According to r2SCAN+U, AmCeO$_7$Zr$_2$ (space group #74) (remark: One compound that might be among its lowest competing phases, Ce5Am11O24 (structure by analogy, space group P1, with 40 atoms in its primitive cell), went uncalculated, so the energy above the hull may be too low) has an energy above hull of 0.0 meV/atom. According to DFT-r2SCAN, Ni$_5$Sb$_5$V$_3$ (space group #5) has an electron density of states mass of 4.7 m_e, an effective density of conduction states at 300 K of 2.6e+20 per cm³, a distance to the next conduction band of 0.01 eV, a hole mass of 1.5 m_e, a hole density of states mass of 2.8 m_e and an effective density of valence states at 300 K of 1.2e+20 per cm³. According to DFT-r2SCAN, Fe5GaAl2 (space group I4/mmm) has a site moments (Ga) of -0.10 μB and a site moments (Al) of -0.10 μB. At the r2SCAN+rVV10 shifted to the HSE06 gap level, NaSe$_3$YZn (space group #11) shows a refractive index at 589 nm (at 37° from c) of 2.41, a refractive index at 589 nm (at 50° from a) of 2.54 and a refractive index at 589 nm (along b) of 2.56.